| compound | symmetry | case | method | result |
|---|---|---|---|---|
| Bi4Sb2S9 | C2/c | Br on S's site | r²SCAN+rVV10, against HSE06's band edges | donor ionisation energy (E_C − E_D) 0.36 eV; acceptor level above the VBM 1.56 eV; min(E_T − E_V, E_C − E_T) for the deepest defect level 0.36 eV |
| Ti3B3N | #63 | neutral nitrogen monovacancy (VN) | DFT (r2SCAN) | vacancy-induced change in total magnetic moment 0.00 μ_B |
| CsCl-type ScAl | - | (110) face | DFT (r2SCAN) | surface formation energy 1.31 J m⁻² |
| In2GeTe | I-42d | - | the study of doping limits (r²SCAN+rVV10, against HSE06's band edges) | E_pin(p-type) − E_VBM 0.15 eV; E_C − E_F at the n-type doping limit -0.40 eV |
| Cu2HgSnTeS3 | #8 | interstitial cobalt (Co_{i}) | the study of a defect (r²SCAN, against HSE06's band edges) | defect formation energy at mid-gap under the most favorable growth conditions 1.49 eV; interstitial E_f at E_F = E_g/2 (elemental chemical potential) 1.25 eV |
| LaNiCuSn2 | #129 | (111) face, no spin | DFT (r2SCAN) | surface formation energy 1.14 J m⁻² |
| Er3As2Te | #164 | (10-12) face | r²SCAN+rVV10 | surface formation energy 0.88 J m⁻² |
| Cu2O | Pn-3m | N on O's site | r²SCAN, against HSE06's band edges | min(E_T − E_V, E_C − E_T) for the deepest defect level 0.50 eV; dopant acceptor level above the VBM 0.50 eV |
| BaPd2As2 | #139 | (112) face | DFT (r2SCAN) | surface formation energy 0.74 J m⁻² |
| Zn3Al2Te6 | C2 | - | hybrid DFT (HSE06) | theoretical min. direct gap 2.32 eV; theoretical fundamental gap including spin–orbit effects 2.04 eV |
| perovskite LaVO3 | #62 | - | r²SCAN+U | ΔE_f -3.27 eV atom⁻¹ |
| TbO(NO3) | P-421m | - | r²SCAN+rVV10 | ρ_calc 5.24 g/cm3; formation energy with respect to competing phases 54 meV atom⁻¹ |